First-principles data

DFT (r2SCAN) run on Ta3Ni3K3SiO17 (No. 156) finished: total magnetic moment per atom = 0.0 μB/atom
hybrid DFT (HSE06) run on Mn4Bi2O9 (No. 15) finished: total magnetic moment per atom = 0.0 μB/atom
DFT (PBEsol) run on Mg3Hf2Ta2O2N6H2 (R-3m) finished: total magnetic moment per atom = 0.0 μB/atom
DFT (r2SCAN) run on HfLa2O4 (No. 139) finished: total magnetic moment per atom = 0.0 μB/atom
DFT (r2SCAN) run on Ir4B (No. 166) finished: total magnetic moment per atom = 0.0 μB/atom
DFT (r2SCAN) run on CuPd3Ni2 (No. 164) finished: total magnetic moment per atom = 0.4 μB/atom
DFT (r2SCAN) run on AlBe2LiO4 (No. 82) finished: total magnetic moment per atom = 0.0 μB/atom
DFT (r2SCAN) run on Mn2LiSbN (No. 123) finished: total magnetic moment per atom = 0.0 μB/atom
DFT (r2SCAN) run on In3C2F (No. 62) finished: total magnetic moment per atom = 0.0 μB/atom
r²SCAN+rVV10 run on OsSbSe (No. 14) finished: total magnetic moment per atom = 0.0 μB/atom
r²SCAN+rVV10 run on MnNb2S4 (P-3m1) finished: total magnetic moment per atom = 0.0 μB/atom
r²SCAN+U+rVV10 run on TaTiF7 (No. 20) (remark: the magnetic order is undecided) finished: total magnetic moment per atom = 0.2 μB/atom
DFT (r2SCAN) run on GaWSi (No. 178) finished: total magnetic moment per atom = 0.0 μB/atom
DFT (r2SCAN) run on Cd2Sc2O5 (C2/m) finished: total magnetic moment per atom = 0.0 μB/atom
DFT (r2SCAN) run on MoAu2PtO6 (No. 57) finished: total magnetic moment per atom = 0.0 μB/atom
DFT (r2SCAN) run on Zr3MnRuAlO (F-43m) finished: total magnetic moment per atom = 0.0 μB/atom